Simulation summary

Task: estimate the r2SCAN on HSE06 geometries result for an O vacancy next to an O vacancy in monoclinic zirconium dioxide (charge +1, spin 1/2, on the O site with 4 Zr at a mean 2.21 Å and the O site with 3 Zr at a mean 2.09 Å, about C1 symmetry, nucleus: Zr with 5 O at 2.03 to 2.23 Å, 3.47 Å from the atom with the most spin) (remark: hardly checked against measurements for such a metal; the orbital term is left out, and may be large; the isotropic part lacks core polarization; in a test radical the isotropic part was over 25% off the all-electron value).
Answer: axial ⁹¹Zr hyperfine coupling b (A∥ = a + 2b) -10.4 MHz

Task: estimate the r2SCAN on HSE06 geometries result for interstitial O in ordered Hf₀.₅Zr₀.₅O₂ (#7) (polar orthorhombic phase, Hf and Zr in alternate (001) planes, charge -1, spin 1/2, about C1 symmetry, nucleus: Zr with 8 O at 2.07 to 2.51 Å, 2.11 Å from the atom with the most spin) (remark: this charge is never the stable one; the isotropic part lacks core polarization; in a test radical the isotropic part was over 25% off the all-electron value).
Answer: axial ⁹¹Zr hyperfine coupling b (A∥ = a + 2b) -0.87 MHz